Computed values

Within r²SCAN, ScZr2NiCu2Ga3 in Amm2, No. 38 is found to have a mean Bader basin volume (Sc) of 11.1 Å³, a mean Bader basin volume (Zr) of 14.8 Å³, a mean Bader basin volume (Ni) of 15.4 Å³, a mean Bader basin volume (Cu) of 18.2 Å³ and a mean Bader basin volume (Ga) of 17.0 Å³.
Within r²SCAN+rVV10, K3La2ScSe6 in C2/m, No. 12 is found to have a volume of 30 Å³ per atom.